Computed values

- (001)-oriented TiRhSi surface in Pnma, top layer Rh, then Si: r2SCAN work function 4.41 eV
- ScZn12 in I4/mmm, (101) surface, ending in half a plane of Zn over ScZn4: r2SCAN work function 4.24 eV
- (101)-oriented SrPdPt surface in Imma, top layer Pt, then Sr: r2SCAN work function 3.20 eV
- (010)-oriented CuAl surface in Pnma, top layer CuAl, then CuAl: r2SCAN work function 4.70 eV
- (10-10)-oriented Sm2Mn12P7 surface in P-6, top layer Mn, then P and Sm: r2SCAN work function 3.38 eV
- (110)-oriented Cu2ZnSnTe2Se2 surface in C2, top layer a half-occupied layer of Te, then Zn: r2SCAN+rVV10 work function 5.29 eV
- (001)-oriented LaRh2SnGe surface in P4/nmm, top layer a half-occupied layer of La, then Rh: r2SCAN work function 2.62 eV
- (0001)-oriented ZrNb3C4 surface in R-3m, top layer a half-occupied layer of Zr, then C: r2SCAN work function 3.23 eV
- Sr5AgGa2 in I4/mcm, (101) surface, ending in Sr over Ag: r2SCAN work function 2.52 eV
- (0001)-oriented omega-hafnium surface, top layer 2 Hf, then Hf: r2SCAN work function 3.35 eV [experimental value: Hf (P63/mmc): work function = 3.9 eV (commercially pure, 0.2-3% Zr)]
- (100)-oriented Cu3Au-type Mn3Ge surface, top layer Ge, then Mn: r2SCAN work function 4.25 eV
- (10-14)-oriented Co2AuGe4 surface in R-3m, top layer Ge, then CoGe: r2SCAN work function 4.65 eV
- (0001)-oriented Sr3Cr2O8 surface in R-3m, top layer Sr, then 3 O: r2SCAN work function 1.83 eV
- B19 TiPd in Pmma, (001) surface, ending in Pd over Ti: r2SCAN work function 4.41 eV
- (101)-oriented Sr3CaIr2O9 surface in P21/c, top layer 3 O, then CaIr2: r2SCAN work function 4.42 eV
- (110)-oriented YHfRu2 surface in P4/mmm, top layer YHfRu2, then YHfRu2: r2SCAN work function 3.84 eV